With r2SCAN, we obtain for orthorhombic Ni4P2Sr in Cmmm, #65 a V/N of 14.9 Å3/atom. With HSE06, we obtain for tetragonal ordered Sn0.5Ge0.5O2 in I41md, #109 a V/N of 10.7 Å3/atom. Calculations on hexagonal CoMg3Zn5 in P-62m, #189 with PET-OMat-S (machine-learned potential) yield a V/N of 16.1 Å3/atom. With r2SCAN+rVV10, we obtain for tetragonal Co2SiZn in P4/mmm, #123 a V/N of 10.7 Å3/atom.